Within r2SCAN on HSE06 geometries, a defect pair of oxygen on the carbon site and titanium on the silicon site in 4H-SiC (4H polytype, charge -1, spin 1/2, on the hexagonal site of C and the quasi-cubic site of Si, about Cs symmetry, nucleus: Si with 3 C at 1.88 to 1.93 Å and 1 Ti at 2.61 Å, 2.61 Å from the atom with the most spin) (remark: the isotropic part lacks core polarization) is found to have an A_iso(²⁹Si) of 95.0 MHz and an A_dip(²⁹Si) (A∥ = A_iso + 2A_dip) of 6.66 MHz.